First-principles data

compound, symmetry, method, maximum PM-phase persistent d-shell moment [μB], largest instantaneous d-electron local moment [μB]
FePt3, P4/mmm, PBEsol+DMFT, 2.915, 3.054